Calculations on a surface Al atom (bonded to 4 O; 2.9 Å below the adsorbate-free surface's top heavy atom) beside reacted CF2 (turned into CH2F2O (with H2O from the slab, with no bond to the surface)) on am-Al2O3 with a surface OH concentration of 7.2 per nm² (coverage 0.90 per nm²) with r²SCAN ΔSCF on r²SCAN+rVV10 geometries (remark: its lab check passed, but had no case like this; one small patch, and a learned potential made the glass; the surface is metastable, as it has a lower form; other products may be lower) yield an Al 2p3/2 BE shift from the substrate signal of 0.33 eV, an Al 2p3/2 BE shift from the substrate line (initial-state part only) of 0.10 eV and a ΔBE_final(Al 2p3/2) vs. substrate peak of 0.23 eV.
With PBEsol ΔSCF on r²SCAN+rVV10 geometries, we obtain for a surface Al atom (bonded to 6 Ru and 4 Al, and to Cl of the adsorbate; level with the adsorbate-free surface's top heavy atom) beside reacted SiH2Cl2 (split into ClSi (on Ru), 2 × H (on Ru) and Cl (on Al and Ru)) on bare RuAl(110) (coverage 1.00 per nm²) (remark: its lab check passed, but had no case like this; other products may be lower) an Al 2p3/2 BE shift from the substrate signal of 0.97 eV.